Computed values

Pmc21 MgZnO₂ doped with 1.3×10^21 cm^-3 Ce on Mg sites (6.25% substitution), ordered alloy, neutral dopants in a periodic supercell, undoped r2SCAN lattice parameters, without SOC
functional: TASK on r2SCAN geometries
remark: not checked against measurements
mean energy of the fourth-lowest majority-spin Ce f level in the conduction band (above the valence band edge): 5.59 eV
bottom of the fourth-lowest majority-spin Ce f level in the conduction band (above the valence band edge): 5.56 eV
top of the fourth-lowest majority-spin Ce f level in the conduction band (above the valence band edge): 5.72 eV
filling of the fourth-lowest majority-spin Ce f level in the conduction band: 0.0 %
share on Ce of the fourth-lowest majority-spin Ce f level in the conduction band: 93 %